| compound | case | theory | Cg–Mo–Cg angle (Cg = Cp ring centroid) [°] |
|---|---|---|---|
| gaseous MoCp2Cl2 | name: dichlorobis(cyclopentadienyl)molybdenum | ωB97X-D3(BJ) | 139 |
| gaseous MoCp2Br2 | name: dibromobis(cyclopentadienyl)molybdenum | ωB97X-D3(BJ) | 137 |